DFT results

SrInGe in P63/mmc by r²SCAN => nearest neighbours (In–Ge) 2.73 Å, nearest neighbours (Sr–In) 3.28 Å, nearest neighbours (Sr–Ge) 3.30 Å
tsumoite (BiTe) by r2SCAN+rVV10 => bulk modulus 32 GPa
La2Sc2O5 in Imma by HSE => calculated band gap 0.00 eV
Ba2SrCaAg in P4/mmm by r²SCAN => electrons per atom (filled shells, Ba 5p) 6.0, band centre from the Fermi level (filled shells, Ba 5p) -14.62 eV, electrons per atom (filled shells, Ag 4d) 9.9, band centre from the Fermi level (filled shells, Ag 4d) -5.41 eV